| Formula | Case | Functional | Reaction barrier measured from the adsorbed reactant [eV] |
|---|---|---|---|
| RuO(chd)* dissociation to RuO* + chd* on the (10-15) surface of ruthenium | chd: 1,3-cyclohexadiene | RPBE//rev-vdW-DF2 | 0.37 |